Calculated properties

IrSi(001)-Si (MnP prototype), flat clean surface, terminated with the top layer 0.89 Å above the next ((Ir)) layer, (1×1) surface cell
functional: LAK + Boltzmann transport
remark: the same calculation in r2SCAN missed its lab check on pure metals
1 − p, with p the Fuchs specularity parameter (0 for specular reflection): 0.683
direction-averaged (ρ − ρ_bulk)·d per surface of a thick film: 65.55 μΩ cm nm
dρ/d(1/t) per surface in the thick-film limit, J ∥ [010]: 0.17 μΩ cm nm
dρ/d(1/t) per surface in the thick-film limit, J ∥ [100]: 130.92 μΩ cm nm
non-specularity 1 − p of electron scattering, unrelaxed geometry (0 if specular): 0.480
resistivity increase due to surface scattering times film thickness, per surface, for thick films with specularity set to zero: 95.97 μΩ cm nm

clean and atomically smooth fcc Ir(322) surface, (1×1) surface cell
functional: PBEsol + Boltzmann transport
remark: the same calculation in r2SCAN missed its lab check
1 − p, with p the Fuchs specularity parameter (0 for specular reflection): 0.749
direction-averaged (ρ − ρ_bulk)·d per surface of a thick film: 4.69 μΩ cm nm
dρ/d(1/t) per surface in the thick-film limit, J ∥ [01-1]: 3.76 μΩ cm nm
dρ/d(1/t) per surface in the thick-film limit, J ∥ [4-3-3]: 5.62 μΩ cm nm
non-specularity 1 − p of electron scattering, unrelaxed geometry (0 if specular): 0.739
resistivity increase due to surface scattering times film thickness, per surface, for thick films with specularity set to zero: 6.26 μΩ cm nm

H/Ru2Al3(110), Os2Al3-type substrate, one adsorbed H atom per cell, periodic surface cell of 155 Å²
functional: PBEsol + Boltzmann transport
remark: the same calculation in r2SCAN missed its lab check on pure metals
1 − p, with p the Fuchs specularity parameter (0 for specular reflection): 0.531
direction-averaged (ρ − ρ_bulk)·d per surface of a thick film: 26.29 μΩ cm nm
dρ/d(1/t) per surface in the thick-film limit, J ∥ [1-10]: 20.10 μΩ cm nm
dρ/d(1/t) per surface in the thick-film limit, J ∥ [001]: 32.51 μΩ cm nm
diffuse surface scattering cross section per defect: 21.5 Å²
defect-induced increase in the resistivity-thickness product, scaled to a defect density of 1 nm⁻²: 10.66 μΩ cm nm

atomic carbon on cubic fluorite PtAl2(110) at a coverage of one adatom per cell, periodic surface cell of 148 Å²
functional: r2SCAN + Boltzmann transport
remark: this method missed its lab check on pure metals
1 − p, with p the Fuchs specularity parameter (0 for specular reflection): 0.642
direction-averaged (ρ − ρ_bulk)·d per surface of a thick film: 9.34 μΩ cm nm
dρ/d(1/t) per surface in the thick-film limit, J ∥ [1-10]: 9.23 μΩ cm nm
dρ/d(1/t) per surface in the thick-film limit, J ∥ [001]: 9.46 μΩ cm nm
diffuse surface scattering cross section per defect: 41.2 Å²
defect-induced increase in the resistivity-thickness product, scaled to a defect density of 1 nm⁻²: 6.00 μΩ cm nm

RhSi(001)-Si (MnP prototype), flat clean surface, terminated with the top layer 0.73 Å above the next ((Si)) layer, (1×1) surface cell
functional: LAK + Boltzmann transport
remark: the same calculation in r2SCAN missed its lab check on pure metals
1 − p, with p the Fuchs specularity parameter (0 for specular reflection): 0.288
direction-averaged (ρ − ρ_bulk)·d per surface of a thick film: 40.96 μΩ cm nm
dρ/d(1/t) per surface in the thick-film limit, J ∥ [010]: 3.46 μΩ cm nm
dρ/d(1/t) per surface in the thick-film limit, J ∥ [100]: 78.44 μΩ cm nm
non-specularity 1 − p of electron scattering, unrelaxed geometry (0 if specular): 0.333
resistivity increase due to surface scattering times film thickness, per surface, for thick films with specularity set to zero: 142.39 μΩ cm nm

hcp Ru(11-20) with one surface Ru vacancy per cell, periodic surface cell of 80 Å²
functional: r2SCAN + Boltzmann transport
remark: this method missed its lab check
1 − p, with p the Fuchs specularity parameter (0 for specular reflection): 0.816
direction-averaged (ρ − ρ_bulk)·d per surface of a thick film: 6.28 μΩ cm nm
dρ/d(1/t) per surface in the thick-film limit, J ∥ [0001]: 3.63 μΩ cm nm
dρ/d(1/t) per surface in the thick-film limit, J ∥ [1-100]: 8.94 μΩ cm nm
diffuse surface scattering cross section per defect: 15.0 Å²
defect-induced increase in the resistivity-thickness product, scaled to a defect density of 1 nm⁻²: 1.16 μΩ cm nm

Al-terminated C15 Al2Sc(100) with a flat, clean surface, (1×1) surface cell
functional: PBEsol + Boltzmann transport
remark: the same calculation in r2SCAN missed its lab check on pure metals
1 − p, with p the Fuchs specularity parameter (0 for specular reflection): 0.362
direction-averaged (ρ − ρ_bulk)·d per surface of a thick film: 8.69 μΩ cm nm
Δρ·d per surface (thick-film limit, current along the less resistive of two orthogonal surface axes): 7.62 μΩ cm nm
contribution of one surface to (ρ_film − ρ_bulk)·t at large thickness t, along the higher-resistivity of two orthogonal in-plane transport directions: 9.76 μΩ cm nm
non-specularity 1 − p of electron scattering, unrelaxed geometry (0 if specular): 0.363
resistivity increase due to surface scattering times film thickness, per surface, for thick films with specularity set to zero: 24.02 μΩ cm nm

Si-terminated fluorite CoSi2(111) with one surface Co vacancy per cell, cleaved so that the top layer lies 0.77 Å above the next layer, (Co), surface cell of 147 Å²
functional: LAK + Boltzmann transport
remark: the same calculation in r2SCAN missed its lab check on pure metals
1 − p, with p the Fuchs specularity parameter (0 for specular reflection): 0.646
(ρ_film − ρ_0)·t/2 for a thick film with two identical surfaces: 12.32 μΩ cm nm
diffuse surface scattering cross section per defect: 51.2 Å²
defect-induced increase in the resistivity-thickness product, scaled to a defect density of 1 nm⁻²: 9.75 μΩ cm nm

I4/mmm Al4Ca(100) with a flat, clean surface, (1×1) surface cell
functional: r2SCAN + Boltzmann transport
remark: this method missed its lab check on pure metals
1 − p, with p the Fuchs specularity parameter (0 for specular reflection): 0.279
direction-averaged (ρ − ρ_bulk)·d per surface of a thick film: 16.30 μΩ cm nm
dρ/d(1/t) per surface in the thick-film limit, J ∥ [010]: 10.09 μΩ cm nm
dρ/d(1/t) per surface in the thick-film limit, J ∥ [001]: 22.54 μΩ cm nm
non-specularity 1 − p of electron scattering, unrelaxed geometry (0 if specular): 0.259
resistivity increase due to surface scattering times film thickness, per surface, for thick films with specularity set to zero: 58.37 μΩ cm nm

fcc Ir(111) capped with a thin melt-quenched TaN layer, areal atomic density of layer 45 nm⁻², 2 samples averaged, 102 Å² periodic surface cell
functional: PBEsol + Boltzmann transport
remark: the same calculation in r2SCAN missed its lab check; a learned potential made the layer
1 − p, with p the Fuchs specularity parameter (0 for specular reflection): 0.763
(ρ_film − ρ_0)·t/2 for a thick film with two identical surfaces: 4.48 μΩ cm nm

Si-terminated C54 TiSi2(111) with a flat, clean surface, cut with its top layer 0.33 Å above the next (Ti) layer, primitive surface cell, with a the shortest axis and c the longest
functional: LAK + Boltzmann transport
remark: the same calculation in r2SCAN missed its lab check on pure metals
1 − p, with p the Fuchs specularity parameter (0 for specular reflection): 0.477
direction-averaged (ρ − ρ_bulk)·d per surface of a thick film: 11.55 μΩ cm nm
dρ/d(1/t) per surface in the thick-film limit, J ∥ [1-10]: 11.93 μΩ cm nm
added resistivity times thickness per surface of a thick film (current perpendicular to [1-10]): 11.17 μΩ cm nm
non-specularity 1 − p of electron scattering, unrelaxed geometry (0 if specular): 0.488
resistivity increase due to surface scattering times film thickness, per surface, for thick films with specularity set to zero: 24.23 μΩ cm nm

face-centred cubic rhodium (111) with 4.0 × 10¹⁸ oxygen atoms per m², deposited randomly and annealed, configurational average (2 samples), supercell area A = 100 Å²
functional: PBEsol + Boltzmann transport
remark: the same calculation in r2SCAN missed its lab check
1 − p, with p the Fuchs specularity parameter (0 for specular reflection): 0.895
(ρ_film − ρ_0)·t/2 for a thick film with two identical surfaces: 4.67 μΩ cm nm